DFT results

Crystal & Space group & Case & Method & Remark & Result \\
\hline
ordered Mg$_{0.5}$Zn$_{0.5}$SnO$_3$ & R3 & - & rigid-ion Morse (force field) & - & Voigt–Reuss–Hill shear modulus 64.32 GPa; polycrystalline Young's modulus (Hill) 168.7 GPa; elastic stiffness c11 288.2 GPa; elastic stiffness c12 115.1 GPa; elastic stiffness c13 81.45 GPa; elastic stiffness c33 228.0 GPa \\
CdAs & Fm$\bar{3}$m & - & r2SCAN meta-GGA & - & volume 22.0 Å³/atom \\
AgBiCl$_4$ & - & 2D form, at the lattice parameters of NaBiCl$_4$ & DFT (PBE) & doubtful & orientationally averaged effective hole mass (harmonic average) 1.388 m₀ \\
ordered Sn$_{0.5}$Si$_{0.125}$Ge$_{0.375}$N & P1 & - & MACE-MPA-0 (machine-learned potential) & - & Voigt–Reuss–Hill shear modulus 20.93 GPa; polycrystalline Young's modulus (Hill) 53.09 GPa; Poisson's ratio ν$_H$ in the Hill approximation 0.268; polycrystalline longitudinal sound velocity 3.553 km s⁻¹; polycrystalline transverse sound velocity 2.000 km s⁻¹; θ$_D$ from the mean sound velocity 260.1 K \\
AuCu$_3$Sn$_4$ & P2/m & uniaxially strained by -1.5% along [100] & DFT (PBEsol) & - & first-shell Au bond distance (max.) 2.811 Å; avg. transverse strain ε$_T$ 0.411 % \\
TaWNb & P3m1 & - & DFT (PBE) & - & formation energy from the elements 0.31 eV atom⁻¹ \\
ordered ScGa$_{0.5}$Al$_{0.5}$O$_3$ & Cm & - & DFT (PBEsol) & doubtful & orientationally averaged effective hole mass (harmonic average) 2.124 m₀ \\
Ti2P3I3 & Pm & - & MS2 & doubtful: it includes the strain energy of another functional's geometry & formation energy from the elements -0.44 eV atom⁻¹ \\
SnCuO2 & - & sheet & MS2 & doubtful & electronic DOS in a window of about ±0.2 eV centered on the Fermi energy 0.215 states/eV per atom \\
magnesium germanium nitride (MgGeN$_2$) & R3m & (0001)-plane biaxial strain: +0.75% & r2SCAN meta-GGA & - & volume 12.1 Å³/atom \\
PdPtGeSi & Pm & (001)-plane biaxial strain: +1.5% & DFT (PBEsol) & - & volume 15.6 Å³/atom \\
NaSn$_3$ & Pm$\bar{3}$m & under uniaxial strain of +2.4% in the [001] direction, other dimensions fixed & DFT-LDA & - & electronic DOS in a window of about ±0.2 eV centered on the Fermi energy 0.418 states/eV per atom; elastic strain energy 2.704 meV atom⁻¹; σ (uniaxial, tension positive) 1.307 GPa \\